DFT results

[PBEsol] Pu4BiN3 [Pm-3m]: C44 = 42.29 GPa, Poisson's ratio νH in the Hill approximation = 0.260, longitudinal acoustic velocity (polycrystalline average) = 3.858 km/s, transverse sound velocity vt of the polycrystalline aggregate = 2.196 km/s, Debye temperature derived from elastic moduli = 269.3 K
[r2SCAN+rVV10] Hf2WS2Se4 [No. 156], -2.4% uniaxial strain along [1-100]: cell volume per atom = 23 Å^3/atom
[PBEsol] Mg2HfZrCo2Ga2 [No. 115], on the lattice of Mg2HfZrRh2Ga2: D(E) averaged from about 0.2 eV below to about 0.2 eV above EF = 0.729 states/eV per atom, spin polarization ratio near the Fermi energy = -18.05 %, maximum spin magnetic moment on a single atom = 0.742 μ_B
[LDA] PtCuAl2 [No. 67]: D(E) averaged from about 0.2 eV below to about 0.2 eV above EF = 0.206 states/eV per atom
[r2SCAN] Au4In3Sb3 [P3m1], +2% biaxial strain in the (0001) plane: calculated band gap = 0.0 eV
[PBEsol] RbAuC2 [No. 123]: polycrystalline shear modulus in the Voigt-Reuss-Hill approximation = 17.46 GPa, E_Hill = 45.11 GPa, C11 = 24.95 GPa, C12 = 13.97 GPa, C13 = 0.41 GPa
[HSE06+D3(BJ)] HfZrTaS6 [No. 156] (remark: doubtful: it includes the strain energy of another functional's geometry): E_f = -1.6 eV atom⁻¹
[PBEsol] SrCaIr3Rh [No. 160]: D(E) averaged from about 0.4 eV below to about 0.4 eV above EF = 0.991 states/eV per atom
[PBEsol] V6CrRu [Cmmm], at 20 GPa: cell volume per atom = 12 Å^3/atom
[r2SCAN] C4H12Cl2CoN20 [No. 104], at 16 GPa (remark: without LO-TO splitting): highest Γ-point phonon frequency = 3611 cm⁻¹
[r2SCAN] UO3 [No. 19], +3.6% shear strain between [100] and [010] (remark: without LO-TO splitting): highest Γ-point phonon frequency = 799 cm⁻¹
[r2SCAN] ZrV5Cr2 [No. 139]: D(E) averaged from about 0.2 eV below to about 0.2 eV above EF = 1.562 states/eV per atom, C11 = 267.7 GPa, C12 = 142.5 GPa, C13 = 136.9 GPa, C33 = 260.3 GPa, C44 = -4.68 GPa